{"formula": "sillimanite-type lithium zinc fluorosulfate", "xc": "DFT-r2SCAN", "F_vib(50 K) [meV atom⁻¹]": 82, "F_vib(100 K) [meV atom⁻¹]": 80, "F_vib(200 K) [meV atom⁻¹]": 71, "F_vib(298 K) [meV atom⁻¹]": 55, "F_vib(600 K) [meV atom⁻¹]": -27, "F_vib(1000 K) [meV atom⁻¹]": -189}
{"formula": "Ag2MnSnS4", "sg": "I-4, tetragonal", "case": "T/K = 300", "xc": "DFT-r2SCAN", "median phonon mean free path for heat conduction [nm]": 16, "median speed of heat-carrying phonons [km s⁻¹]": 1.5, "thermal-conductivity-weighted median phonon lifetime [ps]": 11}
{"formula": "barium orthotitanate", "sg": "I4/mmm, tetragonal", "xc": "DFT-r2SCAN", "shortest Ti–O distance [Å]": 1.97, "shortest Ba–O distance [Å]": 2.77}
{"formula": "Cu2ZnHfS4", "sg": "I-42m, tetragonal", "xc": "DFT-r2SCAN", "average Cu vibrational frequency ωav [cm⁻¹]": 111, "average Zn vibrational frequency ωav [cm⁻¹]": 141, "average Hf vibrational frequency ωav [cm⁻¹]": 120, "average S vibrational frequency ωav [cm⁻¹]": 271}
{"formula": "zinc-blende aluminum arsenide", "expt.": "zone-centre LO phonon = 402 cm⁻¹ (300 K), Debye temperature = 417 K (cubic, 300 K)", "xc": "DFT-r2SCAN", "maximum phonon wavenumber [cm⁻¹]": 399, "maximum longitudinal phonon frequency at the Gamma point [cm⁻¹]": 399, "average phonon frequency [cm⁻¹]": 240, "ΘD from the first moment of the phonon DOS [K]": 460, "largest phonon band gap [cm⁻¹]": 112, "zero-point energy (ZPE) [meV atom⁻¹]": 44.6}
{"formula": "ZrRhAs", "sg": "F-43m, cubic", "case": "T/K = 600", "xc": "DFT-r2SCAN", "median phonon mean free path for heat conduction [nm]": 21, "median speed of heat-carrying phonons [km s⁻¹]": 2.7, "thermal-conductivity-weighted median phonon lifetime [ps]": 7.1}
{"formula": "Na2Ti2As2O", "sg": "I4/mmm", "xc": "DFT-r2SCAN", "F_vib(50 K) [meV atom⁻¹]": 39, "F_vib(100 K) [meV atom⁻¹]": 36, "F_vib(200 K) [meV atom⁻¹]": 20, "F_vib(298 K) [meV atom⁻¹]": -5, "F_vib(600 K) [meV atom⁻¹]": -126, "F_vib(1000 K) [meV atom⁻¹]": -344}
{"formula": "hafnium diphosphide", "sg": "Pnma, orthorhombic", "xc": "DFT-r2SCAN", "remark": "may be too low, without LO-TO splitting", "maximum phonon wavenumber [cm⁻¹]": 408}
{"formula": "SrP3", "sg": "C2/m, monoclinic", "case": "hole carriers", "xc": "r2SCAN + spin-orbit coupling", "remark": "The undoped crystal's own electrons and holes change the coefficient by 10 μV/K or more up to 10¹⁹ per cm³ at 300 K, up to 10²⁰ at 600 K and up to 10²⁰ at 900 K, and the second set's often at heavier doping and lower temperature too. Those values hang on the gap, and on giving electrons and holes the same relaxation time. r2SCAN can close a real gap. HSE06 gives these bands a gap of 0.31 eV", "Seebeck coefficient (1e+18 cm⁻³ doping, 600 K) [uV/K]": 35, "Seebeck coefficient (1e+19 cm⁻³ doping, 600 K) [uV/K]": 93, "Seebeck coefficient (1e+20 cm⁻³ doping, 600 K) [uV/K]": 146, "Seebeck coefficient (1e+21 cm⁻³ doping, 600 K) [uV/K]": 31}
{"formula": "Na2TiOS2", "sg": "P21/c", "case": "at 300 K", "xc": "DFT-r2SCAN", "wavenumber below which modes carry 50% of the heat in a polycrystal with 100 nm grains [cm⁻¹]": 65, "wavenumber below which modes carry 90% of the heat in a polycrystal with 100 nm grains [cm⁻¹]": 549}
{"formula": "K2CdO2", "sg": "Pbcn, orthorhombic", "xc": "DFT-r2SCAN", "percentage lattice strain Δa/a at 1% volume dilatation": 0.46, "per cent change in b-axis length for a unit-cell volume change of 1 per cent": 0.36, "relative change in cell parameter c (%) for a relative volume change of 1%": 0.19}
{"formula": "dolomite calcium magnesium carbonate", "case": "T/K = 600", "xc": "DFT-r2SCAN", "lattice thermal conductivity [W/m-K]": 3.5, "κL (isotopically pure) [W/m-K]": 3.5, "lattice thermal conductivity κL for 100 nm grains [W/m-K]": 3.1, "lattice component of thermal diffusivity [mm²/s]": 1.1, "CV per unit volume [MJ/(m³ K)]": 3.20, "heat-capacity-weighted relative anharmonic linewidth (% of phonon frequency)": 4.2}
{"formula": "AgMg2InTe4", "sg": "I-42m, tetragonal", "case": "n-type carriers", "xc": "HSE06 + spin-orbit coupling", "maximum power factor divided by relaxation time at 300 K [×10¹⁰ W/(m K² s)]": 3.6, "maximum power factor divided by relaxation time at 600 K [×10¹⁰ W/(m K² s)]": 12, "maximum power factor divided by relaxation time at 900 K [×10¹⁰ W/(m K² s)]": 22}
{"formula": "molybdenum tribromide", "sg": "P63/mcm, hexagonal", "case": "T/K = 300", "xc": "r2SCAN+U+rVV10", "κL,a [W/m-K]": 0.73, "κL along b [W/m-K]": 0.73, "lattice thermal conductivity κl in the c direction [W/m-K]": 14}
{"formula": "ZnMo2O7", "sg": "P21, monoclinic", "case": "n-type carriers", "xc": "HSE06 + spin-orbit coupling", "remark": "The electrons are so heavy that they may hop rather than move in bands, which the calculation assumes", "maximum power factor divided by relaxation time at 300 K [×10¹⁰ W/(m K² s)]": 5.9, "maximum power factor divided by relaxation time at 600 K [×10¹⁰ W/(m K² s)]": 9.8, "maximum power factor divided by relaxation time at 900 K [×10¹⁰ W/(m K² s)]": 11}
{"formula": "NiS3O9", "sg": "Cc, monoclinic", "xc": "DFT-HSE06", "ε∞": 2.54, "refractive index": 1.59, "birefringence Δn": 0.097, "normal-incidence reflectivity from ε∞": 0.053, "electronic dipole polarizability [Å³ per formula unit]": 14.7}
{"formula": "B19 WIr", "xc": "DFT-r2SCAN", "ρa(300 K) [micro-ohm cm]": 12, "b-axis resistivity at 300 K [micro-ohm cm]": 12, "c-axis resistivity at 300 K [micro-ohm cm]": 12}
{"formula": "MgGa2Se4", "sg": "I-4", "xc": "r2SCAN+rVV10", "rms atomic displacement of magnesium per Cartesian direction at 298 K [Å]": 0.119, "rms atomic displacement of gallium per Cartesian direction at 298 K [Å]": 0.106, "rms atomic displacement of selenium per Cartesian direction at 298 K [Å]": 0.107}
{"formula": "sodium azide", "sg": "R-3m, rhombohedral", "xc": "DFT-r2SCAN", "remark": "has imaginary modes", "maximum imaginary frequency in the phonon spectrum (given as negative) [cm⁻¹]": -38, "maximum phonon wavenumber [cm⁻¹]": 2275, "maximum longitudinal phonon frequency at the Gamma point [cm⁻¹]": 2274}
{"formula": "Ba3FeUS6", "sg": "R-3c, rhombohedral", "case": "T/K = 600", "xc": "r2SCAN+rVV10", "phonon frequency below which 50% of the heat is carried [cm⁻¹]": 34, "phonon frequency below which 90% of the heat is carried [cm⁻¹]": 108}
{"formula": "ordered HgTe0.25Se0.5S0.25", "sg": "I-42m, tetragonal", "xc": "r2SCAN+rVV10", "remark": "has imaginary modes; may be too low, without LO-TO splitting", "maximum phonon wavenumber [cm⁻¹]": 252}
{"formula": "Hf(AsO4)F", "sg": "C2/m, monoclinic", "xc": "DFT-r2SCAN", "rms atomic displacement of hafnium per Cartesian direction at 298 K [Å]": 0.063, "rms atomic displacement of arsenic per Cartesian direction at 298 K [Å]": 0.061, "rms atomic displacement of oxygen per Cartesian direction at 298 K [Å]": 0.094, "rms atomic displacement of fluorine per Cartesian direction at 298 K [Å]": 0.102}
{"formula": "La2ScRhO6", "sg": "P21/c, monoclinic", "case": "hole carriers", "xc": "HSE06 + spin-orbit coupling", "Seebeck coefficient (1e+18 cm⁻³ doping, 900 K) [uV/K]": 822, "Seebeck coefficient (1e+19 cm⁻³ doping, 900 K) [uV/K]": 624, "Seebeck coefficient (1e+20 cm⁻³ doping, 900 K) [uV/K]": 426, "Seebeck coefficient (1e+21 cm⁻³ doping, 900 K) [uV/K]": 232}
{"formula": "TiSnGeO6", "sg": "P-31c, trigonal", "case": "T/K = 300", "xc": "DFT-r2SCAN", "lattice thermal conductivity along the a axis within a single 100 nm grain [W/m-K]": 8.1, "single-grain lattice thermal conductivity κl (b axis, 100 nm grain) [W/m-K]": 8.1, "κL along c in a single 100 nm grain [W/m-K]": 8.8}